Simulation summary

crystal; symmetry; theory; average volume per atom [Å3/atom]
monoclinic Si2N2ICl; Pc; DFT-PBE; 22.0
rhombohedral Fe5ZrP2; R-3m; DFT-r2SCAN; 12.8